Calculated properties

Y4ScAs5(100) slab [I4/m, no. 87], 9.0 Å thick film; r²SCAN; surface energy per unit area 1.02 J m⁻²
ordered Ba0.5Sr0.5Cl2 [R-3m, no. 166], I incorporated on the Cl sublattice (10-fold site), sublattice concentration 1/16; LC-ωPBE; theoretical largest gap near EF 11.06 eV; theoretical gap between the highest occupied and lowest unoccupied levels 11.06 eV
Ba4SbBiO [I4mm, no. 107]; B1WC; theoretical largest gap near EF 1.352 eV; theoretical gap between the highest occupied and lowest unoccupied levels 1.352 eV
La3In2Ga(10-10) slab [P-3m1, no. 164], 9.4 Å thick film; r²SCAN+SOC (remark: doubtful: it includes the strain energy of another functional's geometry); surface energy per unit area 0.89 J m⁻²
Sn5Ge3Si4 [Pm, no. 6], P incorporated on the Sn sublattice (site 5 of 5), sublattice concentration 1/10; HSE06; ΔE_sub 0.23 eV
Ru2Rh2NiAl5(110) slab [P4mm, no. 99], 8.4 Å thick film; PBEsol; vacuum work function 4.83 eV
IrRh2Pt(11-20) slab [R-3m, no. 166], 4.1 Å thick film; PBEsol+DMFT; largest persistent d-electron local moment in the paramagnet 0.316 Bohr magnetons; largest equal-time local magnetic moment of any d shell 1.326 Bohr magnetons; mass enhancement factor 1.219
Ba3ScHf2O9 [P-3m1, no. 164], Nb incorporated on the Hf sublattice, sublattice concentration 1/4; HSE06; ΔE_sub -1.33 eV
tin sesquioxide, Sb incorporated on the Sn sublattice (6-fold site) in a sheet, sublattice concentration 1/12; HSEsol (remark: doubtful); EA 3.73 eV
MgAg2SiSSe3 [Cm], (010) surface, 4.1 Å film; PBEsol; valence band maximum below the vacuum level 5.57 eV
ordered In0.5Al0.5As0.25Sb0.75 [Pm, no. 6], neutral In vacancy (next to 4 Sb), 32-atom simulation cell; OFR2; theoretical gap between the highest occupied and lowest unoccupied levels 0.000 eV
Ru4Rh5 [I4/mmm, no. 139], neutral Rh vacancy (next to 6 Rh and 6 Ru), 27-atom supercell, Rh-rich conditions; MACE-MPA-0 (machine-learned potential); defect formation enthalpy ΔHf 2.29 eV